DFT results

crystal; system; theory; remark; result
a free-standing (101) film of 6 cation layers cut from tetragonal (P42/nmc) Hf0.5Zr0.5O2; indexed on a 3.6 × 3.6 × 5.2 Å cell, Hf and Zr in alternate planes, bare, doped with 2 Y for Hf and 1 O vacancy per 45 Å² cell, dopants in the outermost cation layer; one-shot HSE06 on r2SCAN+rVV10 orbitals and geometries; "not checked against measurements; the doped film is only metastable"; E_sol (from bixbyite Y2O3, releasing m-HfO2) -0.869 eV per Y
a free-standing (101) film of 6 cation layers cut from tetragonal (P42/nmc) HfO2; indexed on a 3.6 × 3.6 × 5.2 Å cell, bare, doped with 1 Y for Hf and 1 interstitial H per 45 Å² cell, dopants in the middle layers; r2SCAN+rVV10; "not checked against measurements; the doped film is only metastable"; "solution energy (taking up bixbyite Y2O3 and H2O and giving off monoclinic HfO2) 0.321 eV per Y; absolute change in vacuum-level offset upon doping 0.16 eV"
a free-standing (0001) film of 7 cation layers cut from α (corundum, R-3c) Al2O3; indexed on a 4.8 × 4.8 × 13.0 Å cell, 2×2 cell, bare, doped with 1 Y for Al per 78 Å² cell, dopants in the middle layers; r2SCAN+rVV10; not checked against measurements; "solution energy (taking up bixbyite Y2O3 and giving off corundum) 2.652 eV per Y; absolute change in vacuum-level offset upon doping 0.39 eV"
free-standing ZrO2 slab (parent phase: tetragonal P42/nmc, orientation: (101), cation layers: 6); indexed on a 3.6 × 3.6 × 5.2 Å cell, 1×2 cell, bare, doped with 2 Y for Zr and 1 O vacancy per 91 Å² cell, dopants in the second cation layer; PBEsol on r2SCAN+rVV10 geometries; not checked against measurements; "E_sol (from bixbyite Y2O3, releasing m-ZrO2) -0.565 eV per Y; vacuum-level offset of the doped film minus that of the undoped film (dopant-side face relative to the opposite face) -0.49 eV"